{"formula": "Al3Ge", "sg": "Pm-3m", "xc": "anisotropic Eliashberg theory in r2SCAN", "superconducting transition temperature from anisotropic Eliashberg theory in r2SCAN, including any correction for spin-orbit coupling [K]": 8.1}
{"formula": "YPd5As", "sg": "P4/mmm", "xc": "anisotropic Eliashberg theory in r2SCAN", "superconducting transition temperature from anisotropic Eliashberg theory in r2SCAN, including any correction for spin-orbit coupling [K]": 0.0}
{"formula": "Ti8C2N3", "sg": "C2/m", "xc": "anisotropic Eliashberg theory in r2SCAN", "superconducting transition temperature from anisotropic Eliashberg theory in r2SCAN, including any correction for spin-orbit coupling [K]": 0.3}
{"formula": "Sc5Si3", "sg": "P63/mcm", "xc": "anisotropic Eliashberg theory in r2SCAN", "superconducting transition temperature from anisotropic Eliashberg theory in r2SCAN, including any correction for spin-orbit coupling [K]": 0.0}